{"compound": "K2NaMnO4", "space_group": "Fddd", "system": "(101) surface, ending in K over Na", "method": "r2SCAN+U", "surface energy per unit area [J/m²]": 0.46}
{"compound": "Sr2InAlS5", "space_group": "Cmc21", "system": "(100) surface, ending in Sr2InAlS5 over Sr2InAlS5", "method": "r2SCAN meta-GGA", "surface energy per unit area [J/m²]": 0.79}
{"compound": "copper manganese vanadium oxide (CuMnVO4)", "space_group": "Cmcm", "system": "(1 1 1) face, top layer a half-occupied layer of Mn, then O", "method": "r2SCAN+U", "surface energy per unit area [J/m²]": 0.72}
{"compound": "calcium gallium phosphide (Ca3Ga2P4)", "space_group": "C2/c", "system": "(1 1 0) face, top layer Ca, then P", "method": "r2SCAN meta-GGA", "surface energy per unit area [J/m²]": 0.82}
{"compound": "IrLa4Se2S (1 0 0)", "space_group": "P2/m", "system": "top layer a half-occupied layer of SeS, then La", "method": "r2SCAN+rVV10", "surface energy per unit area [J/m²]": 1.16}
{"compound": "K3HoP2O8 (1 0 0)", "space_group": "P21/m", "system": "top layer a half-occupied layer of K, then O", "method": "r2SCAN meta-GGA", "surface energy per unit area [J/m²]": 0.43}
{"compound": "Sc4GeAs2Se (1 1 1)", "space_group": "P2/m", "system": "top layer Sc4GeAs2Se, then Sc4GeAs2Se", "method": "r2SCAN meta-GGA", "surface energy per unit area [J/m²]": 0.74}
{"compound": "CrYO4F (1 1 0)", "space_group": "C2/m", "system": "top layer a half-occupied layer of O, then a half-occupied layer of O and Cr", "method": "r2SCAN meta-GGA", "surface energy per unit area [J/m²]": 0.68}
{"compound": "ordered Sr1.5Ca0.5Ge (0 1 0)", "space_group": "Ibam", "system": "top layer Sr, then Ge", "method": "r2SCAN meta-GGA", "surface energy per unit area [J/m²]": 0.64}
{"compound": "scandium iridium oxide (Sc2IrO6)", "space_group": "P42/mnm", "system": "(0 0 1) face, top layer Sc, then 2 O", "method": "r2SCAN meta-GGA", "surface energy per unit area [J/m²]": 1.54}
{"compound": "Ba2NiOsO6", "space_group": "Fm-3m", "system": "(111) surface, ending in half a plane of Ni over BaO3", "method": "r2SCAN meta-GGA", "surface energy per unit area [J/m²]": 0.93}
{"compound": "europium cobalt arsenide (EuCo2As2)", "space_group": "I4/mmm", "system": "(1 0 1) face, top layer As, then Co", "method": "r2SCAN meta-GGA", "surface energy per unit area [J/m²]": 1.15}